Computed values

orthorhombic Hf1 Nb1 O8 Ti2 [Cmm2] was studied in MACE-MPA-0 (machine-learned potential), where its enthalpy of formation equals -3.17 eV atom⁻¹. CuIrAl [Pmmm] was studied in r²SCAN (remark: doubtful: it includes the strain energy of another functional's geometry), where its enthalpy of formation equals -0.33 eV atom⁻¹. Within LDA, tetragonal As2 Ba1 Hg2 [I4/mmm] (remark: doubtful: it includes the strain energy of another functional's geometry) is found to have an enthalpy of formation of -0.46 eV atom⁻¹. TiNbCo6 [P4/mmm] was studied in MACE-MPA-0 (machine-learned potential), where its enthalpy of formation equals -0.21 eV atom⁻¹.